Computed values

When WCl6 on clean C54-TiSi2(001) (coverage 0.64 × 10¹⁴ cm⁻², molecular state) is calculated with r2SCAN+rVV10 (remark: not checked against measurements; the thin slab distorts; the surface is metastable, as it has a lower form; at best metastable, as a reacted form is lower in r2SCAN+rVV10), the adsorbate binding energy E_b (more negative = stronger binding) is -4.36 eV.

When an O atom (bonded to 1 Si at 1.66 Å and 2 Ga at 1.97 to 2.29 Å; 1.1 Å into the β-Ga2O3 from the interface) in a stack of amorphous SiO2 film on a β-Ga2O3(-201) substrate is calculated with HSE06 ΔSCF (remark: atoms' shifts narrowly missed their lab check; one small model of the interface), the O 1s core-level shift relative to the mean binding energy inside the β-Ga2O3 is 0.10 eV.

When an As vacancy near the Al2O3/cation-terminated In0.5Ga0.5As(001) interface (site bound to 2 Ga and 2 In in In0.5Ga0.5As, 1.9 Å from interface 2, where its lower cation-terminated (001) face meets Al2O3) is calculated with HISS (remark: one site in one model; includes a wider rearrangement of the stack; the defect moves or rebonds away from this site; the same calculation in HSE06 missed its lab check), the Fermi level position above the In0.5Ga0.5As VBM where the stable charge state changes between +3 and +1 is 0.24 eV.

We ran harmonic transition-state theory on RPBE//rev-vdW-DF2 on decomposition of adsorbed W(CH3)2(CH) to adsorbed W(CH3)2 and adsorbed CH on the W(110) surface (remark: the saddle has no imaginary mode on a rigid slab; the barrier may be too low, as DFT didn't follow the whole path) and found that its decadic logarithm of the forward rate coefficient in s⁻¹ at 200 °C is 6.8, its decadic logarithm of the forward rate coefficient in s⁻¹ at 300 °C is 7.8, its decadic logarithm of the forward rate coefficient in s⁻¹ at 400 °C is 8.4 and its log10(k_rev/s⁻¹) at 300 °C, per site at unit coverages is 5.4.

We ran ωB97M-V//r2SCAN+rVV10 on Mo(CO)6 adsorption complex on hydroxylated wz-ZnO(10-10) (3.0 terminal OH/nm², 3.0 bridging OH/nm², 3.0 H2O/nm²) (coverage 0.75 × 10¹⁴ cm⁻², molecular state) (remark: not checked against measurements) and found that its adsorbate binding energy E_b (more negative = stronger binding) is -0.57 eV.

We ran DFT (r2SCAN) on hcp Ru(0001) capped with a thin melt-quenched SiO2 layer (surface cell of 101 Å², layer of 38 atoms/nm², ensemble average over 2 samples) (remark: a learned potential made the layer) and found that its average interfacial Ru-O bond length (added atoms to substrate) is 2.23 Å and its average interfacial Ru-Si bond length (added atoms to substrate) is 2.65 Å.

When the reaction BCl* + H* → HCl* + B* on Ir(111) is calculated with harmonic transition-state theory on rev-vdW-DF2 (remark: this method missed its lab check on barriers; only an estimate, as no saddle converged), the log10 of the forward rate constant in s⁻¹ at 200 °C, per site at unit coverages is -6.7, the log10 of the forward rate constant in s⁻¹ at 300 °C, per site at unit coverages is -3.2, the log10 of the forward rate constant in s⁻¹ at 400 °C, per site at unit coverages is -0.8 and the log10(k_rev/s⁻¹) at 300 °C, per site at unit coverages is 11.4.

When one Y atom on free-standing graphene with a four-atom hole (one C and its three neighbours) whose 6 rim atoms each carry one H (at the transition state for passing through) is calculated with r2SCAN+rVV10, the vertical distance from the sheet midplane is 0.00 Å, the net Bader charge of Y is 1.50 e, the site-projected moment of Y (Hirshfeld scheme) is 0.68 μB, the total spin magnetic moment is 1 μB, the shortest Y–H interatomic distance is 2.18 Å and the shortest Y–C interatomic distance is 2.38 Å.

We ran rev-vdW-DF2 on the reaction RuCl* → Ru* + Cl* on Al-terminated RuAl(100) precovered with 5.6 CH3 per nm² (1.07 nm² surface supercell) (remark: this method puts whole depositions too far uphill) and found that its reaction energy with each species adsorbed separately is -0.21 eV.

We ran r2SCAN+rVV10 on wurtzite Al0.75Sc0.25N with Si on 6.25% of the cation sites and compensating vacancies on 2.08% of the cation sites ((0001) film at 0% biaxial strain, one quasi-random Al32Sc12Si3N48 cell, single domain) and found that its frozen-ion piezoelectric constant e33 is -0.50 C/m2, its piezoelectric tensor component e33, internal-displacement contribution is 2.73 C/m2 and its elastic stiffness coefficient C33, clamped-ion contribution is 399 GPa.

We ran harmonic transition-state theory on r2SCAN+rVV10//rev-vdW-DF2 on the reaction Ni(iPr-amd)2* → Ni(CH3CH(CH3)NC(CH3)NC(CH3)CH3)(iPr-amd)* + H* on Al/Ni-terminated NiAl(110) precovered with 0.6 iPr-amd per nm² (1.64 nm² cell, iPr-amd: N,N'-diisopropylacetamidinate) (remark: the same calculation in rev-vdW-DF2 missed its lab check on clean surfaces' barriers; may be too fast, as any rise to the separated fragments isn't counted) and found that its decadic logarithm of the forward rate coefficient in s⁻¹ at 200 °C is 2.5, its decadic logarithm of the forward rate coefficient in s⁻¹ at 300 °C is 4.2, its decadic logarithm of the forward rate coefficient in s⁻¹ at 400 °C is 5.5 and its log₁₀ of the reaction probability per gas-surface collision at 300 °C, without blocking by the layer is -4.9.

When the reaction Rh(MeCp)* → Rh* + (MeCp)* on Rh(111) is calculated with rev-vdW-DF2 (remark: this method puts whole depositions too far uphill), the reaction energy with each species adsorbed separately is 0.17 eV.

We ran ωB97X-D3(BJ) on gaseous SiCl2(NHtBu)⁺ (singlet, cation of: (tert-butylamido)dichlorosilicon) and found that its r(Si-Cl) (center to ligand) is 1.961 Å, its d(Si–N) is 1.628 Å, its θ_Cl-Si-Cl is 117 deg, its smallest angle between Si–Cl and Si–N bonds at the same Si atom is 119 deg and its maximum Cl-Si-N angle is 124 deg.

When the reaction Cu(hfac)* + O* → Cu(CF3C(O)CC(CF3)O)* + OH* on Cu(111) (hfac: hexafluoroacetylacetonate) is calculated with r2SCAN+rVV10//rev-vdW-DF2 (remark: this method puts whole depositions too far uphill), the reaction energy with each species adsorbed separately is 0.03 eV.

When the Mo(321) surface with a 2,4-pentanedionate adlayer (1.67 nm² cell, acac: acetylacetonate) is calculated with RPBE//rev-vdW-DF2 (remark: not checked against measurements; a forced packing, past saturation), the coverage-dependent average formation energy per adsorbate, θ = 4.2 nm⁻², relative to CH4, H2O and H2 in the gas phase is 5.96 eV, the coverage-dependent average formation energy per adsorbate, θ = 4.8 nm⁻², relative to CH4, H2O and H2 in the gas phase is 6.48 eV and the coverage-dependent average formation energy per adsorbate, θ = 5.4 nm⁻², relative to CH4, H2O and H2 in the gas phase is 7.16 eV.

When a Zn atom (bonded to 5 O; to 4 O without the defect; 3.09 Å from the defect) at an O vacancy (charge 0; the missing O was bonded to 2 In, 1 Ga and 1 Zn; nearest metals Zn at 1.5 Å, In at 1.9 Å, Ga at 2.5 Å, In at 2.6 Å and Zn at 3.1 Å) in amorphous In-Ga-Zn oxide (In:Ga:Zn = 2:1:2) is calculated with LAK on r2SCAN geometries (remark: such values missed their lab check; a learned potential made the glass), the ⁶⁷Zn quadrupolar coupling constant C_Q is 17.4 MHz.